trigonal Rh₃P₃I₅Cl (P31m) by vdW-DF2 → calculated energy gap 0.0 eV
tetragonal ZnLiPt (I4mm) by hybrid DFT (HSE06) → V/N 13 Å³ per atom